r2SCAN+rVV10 run on orthorhombic SnSr2BaSe4 (space group Imma, orthorhombic) finished: splitting of the top two valence bands = 0.10 eV